With harmonic transition-state theory on rev-vdW-DF2, we obtain for Rh(acac)(CO)2* → Rh(CO)2* + acac* on Rh(111)/CH3 (6.4 CH3 per nm²) (1.57 nm² cell, acac: acetylacetonate) (remark: this method missed its lab check on clean surfaces' barriers; DFT didn't follow the whole path; may be too fast, as any rise to the separated fragments isn't counted) a log10 of the forward rate coefficient in s⁻¹ at 200 °C of -18.3, a log10 of the forward rate coefficient in s⁻¹ at 300 °C of -13.2 and a log10 of the forward rate coefficient in s⁻¹ at 400 °C of -9.6.